crystal; symmetry; system; method; remark; result
Si dangling bond back-bonded to three Si atoms near the Al2O3/Si(001) interface; -; 0.5 Å into the Si from interface 2, the lower (001) face of Si against Al2O3, total charge 0, reaction: among the atoms of Si-Cl + H2O, a step that breaks Si-Cl, Al-O and O-H and forms Si-O, Al-Cl and O-H; DFT-r2SCAN; "one path at one site in one model; a more direct path may be much lower; not checked against measurements"; forward reaction barrier 0.49 eV
amorphous In-Zn mixed oxide with a molar In-to-Zn ratio of 1:3; -; "Zn atom (bonded to 4 O; 3.66 Å from the defect) at interstitial H (charge +1; as a hydroxyl; nearest metals Zn at 2.2 Å, Zn at 2.3 Å, Zn at 2.5 Å, Zn at 2.7 Å and Zn at 2.7 Å)"; HSE06 on r²SCAN geometries; "such values missed their lab check; a learned potential made the glass"; ⁶⁷Zn quadrupole coupling C_Q (eQV_zz/h) 23.6 MHz
beta-Ga2O3; -; Se substitutional on O (SeO), charge +3, spin 1/2, on the O site with 3 Ga at a mean 1.91 Å, about C1 symmetry; DD-PBE0 on HSE06 geometries; this charge is never the stable one; "total gallium spin population 0.03 electrons; total oxygen spin population 0.38 electrons; total selenium spin population 0.59 electrons"
OsAl; Pm-3m, no. 221; dissolved K, rich limits set by the pure elements or spontaneous vacancies, ignoring other compounds; PBEsol on r²SCAN geometries; "the same calculation in r2SCAN missed its lab check; this route is in doubt"; "equilibrium Ea for Os-vacancy-assisted diffusion from the ground-state site, Os-rich 3.92 eV; Al-rich equilibrium activation enthalpy of diffusion via V_Os, with its most stable site as the zero of energy 3.21 eV"
Co on the Mo site at the tetragonal MoSi2(110)‖β-Si3N4(0001) coincidence interface; -; one solute atom per 0.53 nm², matched at 3:1 surface cells, rotated by 29.9°, Si3N4 strained by 3.1% and 2.8%; DFT-r2SCAN; "not checked against measurements; an idealized interface, with no sites tried inside the Si3N4"; E_seg at the most stable segregation site, relative to a substitutional site in bulk MoSi2 (negative if bound) -2.95 eV
α-cristobalite SiO2(101) with 4.9 single silanols per nm²; -; "surface O atom (bonded to Si, and to Sb of the adsorbate; 0.4 Å below the adsorbate-free surface's top heavy atom) beside the adsorbed product of the step O-SbCl2* + Sb(SiMe3)3 → O-SbCl(Sb(SiMe3)2)* + SiMe3Cl (earlier: SbCl3 binds at O-H and loses Cl as HCl), coverage 0.61 per nm²"; PBEsol ΔSCF on r²SCAN+rVV10 geometries; "its lab check passed, but had no case like this; the product may have lower forms; less sure, as electrons probably drifted into a level that the hole pulls down"; "O 1s binding energy (referenced to the vacuum level of the adsorbate-free surface, calibrated to one measured line) 536.73 eV; EB(O 1s) − EB(substrate O 1s) -1.21 eV"
Ta4N3; I4/mmm, no. 139; Os substitutional on N (OsN), vacancy-ordered rock-salt structure, the lowest of the inequivalent sites; DFT-r2SCAN; -; "QTAIM atomic charge q(Os) -1.83 e; Os site moment, m(Os) 0 μB; relaxation volume 17.4 Å³; minimum Os-Ta distance 2.39 Å"
anatase TiO2; I4_1/amd, no. 141; N substitutional on O (NO), net spin 0 μB at charge +1 and 1 μB at charge 0, in a metastable form at charge +1; DFT-r2SCAN; "one charge is never the lowest (negative U); a lower electronic state was found"; "configuration-coordinate difference ΔQ between the q = +1 and q = 0 equilibrium geometries 1.52 amu^½ Å; maximum ionic displacement between the +1 and 0 charge states 0.13 Å"
β-Si3N4; -; C–Ge defect pair (CSi–GeSi), charge -1, spin 1/2, about C1 symmetry, nucleus: N with 2 Si at 1.63 Å, 2.45 Å from the atom with the most spin; DFT-HSE06; -; p-projected spin magnetization within the atom's PAW sphere 0.016 electrons
clean Ta(110) surface; -; "C atom (bonded to H and 2 C, and to 2 Ta of the surface; one of 5 alike) of intact adsorbed aniline, coverage 0.81 per nm²"; r²SCAN+rVV10; -; "d(C–H) 1.10 Å; d_min(C–C) 1.42 Å; longest C–C bond 1.45 Å; shortest adsorbate–surface C–Ta distance 2.35 Å; longest C–Ta(surf) bond length 2.62 Å; z − z(top heavy atom of the adsorbate-free surface) 2.1 Å"
the reaction TaBr* → Ta* + Br* on Al-terminated Al3Ta(110) precovered with 6.5 Al per nm²; -; 1.4 nm² cell; harmonic transition-state theory on rev-vdW-DF2; "this method missed its lab check on clean surfaces' barriers; an adsorbed state may be short-lived; the barrier may be too high, as the path starts above the reactants' lowest state; the surface itself rearranges"; log10 of the reverse reaction rate per site in s⁻¹ at unit coverages and 300 °C 9.0
Mg3CdTe4; P-43m; Sb on Cd's site, an ordered alloy; DFT-HSE06; -; lowest stable charge state -1 e
wurtzite BeO; P6_3mc, no. 186; Ta substitutional on Be (TaBe); DFT-r2SCAN; -; "tantalum Bader net charge at a total defect charge of -2 0.21 e; tantalum Bader net charge at a total defect charge of -3 -0.77 e"
TiSi2; Cmcm; Ga migration by the vacancy mechanism, on Si's site, paired with a vacancy of Si, axes a < c < b; PBEsol on r²SCAN geometries; the same calculation in r2SCAN missed its lab check; Ea for diffusion at constant cv 0.71 eV
O-vacancy–2H complex near the interface of an amorphous HfO2 overlayer on monolayer WS2; -; 1.1 Å into the amorphous HfO2 from interface 1; TASK; "one site in one model; the passivant doesn't stay bonded at the defect; the defect moves or rebonds away from this site; the same calculation in HSE06 missed its lab check"; trap energy above the valence band of 1L WS2, +4/+2 transition 1.71 eV
reaction Ru(acac)2(CO)2* → Ru(CH3C(O)CHC(CH2)O)(acac)(CO)2* + H* on Ru(0001) precovered with 3.8 NH per nm²; -; 1.59 nm² cell, acac: acetylacetonate; harmonic transition-state theory on r²SCAN+rVV10//rev-vdW-DF2; "the same calculation in rev-vdW-DF2 missed its lab check on clean surfaces' barriers; may be too fast, as any rise to the separated fragments isn't counted"; "log₁₀ of the forward rate constant kf (s⁻¹) at 200 °C 13.0; log₁₀ of the forward rate constant kf (s⁻¹) at 300 °C 13.1; log₁₀ of the forward rate constant kf (s⁻¹) at 400 °C 13.1"
non-crystalline In–Ga–Zn oxide with [In]:[Ga]:[Zn] = 5:1:6; -; O atom (neighbours Ga at 1.87 Å (which has 4 O), In at 2.13 Å (6 O), In at 2.35 Å (6 O), In at 2.43 Å (5 O)), defect-free, quenched sample 7, 1 eV broadening, energy scale calibrated to ZnO's measured peak; LAK with a full core hole on r²SCAN geometries; "such values missed their lab check; a learned potential made the glass"; "O K-edge onset energy (σ = 0.25 Mb) 531.53 eV; E_centroid (O K-edge XAS, 528–548 eV) 538.37 eV; energy of the 1st of 3 peaks in the oxygen K-edge X-ray absorption spectrum 533.4 eV; energy position of oxygen K-edge XANES peak 2 of 3 535.5 eV; O K-edge absorption peak energy (3rd of 3 peaks) 537.8 eV"
HfZrO4; Pc; S on O's site, on the O site with 2 Hf + 1 Zr neighbours at a mean 2.11 Å, net spin 0 μB at charge +2 and 1 μB at charge +1, in a metastable form at charge +1; DFT-HSE06; one charge is never the lowest (negative U); "(2+/1+) level relative to the valence band maximum 2.44 eV; (2+/1+) level's depth below the conduction band minimum 3.17 eV"
cubic SrTiO3; Pm-3m; Sc on Ti's site, with the pure elements as reservoirs; r²SCAN with HSE06 band edges; not checked against measurements; "formation energy with the Fermi level at midgap 0.76 eV; most stable charge state with the Fermi level at midgap -1 e"
formation of Al(CH3)2* and H* from AlH(CH3)2* on the Al/Rh-terminated RhAl(110) slab with Cl preadsorbed at an areal density of 5.9 nm⁻²; -; 1.01 nm² cell; optB88-vdW//rev-vdW-DF2; "the same calculation in rev-vdW-DF2 missed its lab check on clean surfaces' barriers; the layer rearranges into a higher form than its reference, and a lower one may exist; the clean surface's value is doubtful"; ETS(covered) − ETS(clean), both relative to the gas phase 0.26 eV
the reaction AlH(CH3)2* → AlH(CH3)* + CH3* on Al/Sc-terminated Al3Sc(111) precovered with 5.2 I per nm²; -; 1.16 nm² cell; rev-vdW-DF2; "this method missed its lab check on clean surfaces' barriers; only an estimate, as no saddle converged; it binds differently on the clean surface"; ETS(covered) − ETS(clean), both relative to the gas phase 0.84 eV
Ni3Si; Pm-3m, no. 221; Bi diffusion via vacancies, starting from Bi on Ni's site and a vacancy of Ni, whose lowest pair has Bi moved to Si's site; optB86b-vdW on r²SCAN geometries; "not checked against measurements; an upper bound; activation energies built on it missed their lab check"; "activation energy for migration in three dimensions 2.19 eV; maximum saddle-point energy of the dopant-moving jumps, with the lowest dopant–vacancy pair as zero 1.28 eV"
the aqueous cleavage of the B-O bond of B(OH)2-OSi(OH)3 (a cluster model of borosilicate glass) by HF2⁻; -; 6 further explicit waters, etchant at 1 mol/L, associative path; ωB97M-V/SMD//B3LYP-D4; this method missed its lab check; "Gibbs energy of activation at 25 °C taken as the largest increase from the reactants or any preceding minimum 33.5 kJ/mol; log₁₀(k_TST/s⁻¹) per bond (25 °C, [etchant] = 1 M) 6.9; per-bond log_10(k_TST/L mol⁻¹ s⁻¹) at 25 °C in the dilute limit 6.9"
sulfur at the coincidence-lattice interface between the (111) face of Cu and the (110) face of Mo; -; one solute atom per 1.11 nm², matched at 10:8 surface cells, rotated by 5.3°, Mo strained by 0.3% and -1.7%; DFT-PBEsol; "not checked against measurements; an idealized interface, with no sites tried inside the Mo"; solute segregation energy to the lowest-energy site from a substitutional site in bulk Cu (negative if bound) -0.70 eV